Calculated properties

compound; symmetry; system; functional; remark; result
BaGe2P2; P42mc; (100) surface; the study of adsorption in HSE06 (starting from r2SCAN+rVV10's structures); at this coverage; adsorption energy E_ads of H at the HSE06 level -0.67 eV
Zr2NbC3; Pnma; (010) surface; the study of adsorption in HSE06 (starting from r2SCAN's structures); -; "adsorption energy E_ads of H at the HSE06 level -0.36 eV; adsorption energy E_ads of N at the HSE06 level -0.07 eV; HSE06 adsorption energy difference ΔE_H* − ΔE_N* -0.291 eV"
Ga2GeTe; I-42d; (110) surface; the study of adsorption in HSE06 (starting from r2SCAN+rVV10's structures); -; adsorption energy E_ads of H at the HSE06 level 0.13 eV
stannite Cu₂HgGeTe₄(102) slab; -; slab: large; the study of adsorption in HSE06 (starting from r2SCAN's structures); at this coverage; adsorption energy E_ads of H at the HSE06 level -0.18 eV
HfZrP(100) slab; Pnnm, No. 58; -; the study of adsorption in HSE06 (starting from r2SCAN's structures); -; adsorption energy E_ads of H at the HSE06 level -1.347 eV
CoNiSi₄(01-12) slab; R-3m, No. 166; -; the study of adsorption in HSE06 (starting from r2SCAN's structures); -; "adsorption energy E_ads of H at the HSE06 level -0.41 eV; adsorption energy E_ads of CH₃ calculated with the HSE06 hybrid functional 0.27 eV; ΔE_ads(H) − ΔE_ads(CH₃) (HSE06) -0.68 eV"
chalcopyrite ZnSiAs2; I-42d; (110) surface; the study of adsorption in HSE06 (starting from r2SCAN+rVV10's structures); -; adsorption energy E_ads of H at the HSE06 level -0.10 eV
Ti₂NbC₃(010) slab; Pnma, No. 62; -; the study of adsorption in HSE06 (starting from r2SCAN's structures); -; adsorption energy E_ads of H at the HSE06 level -0.20 eV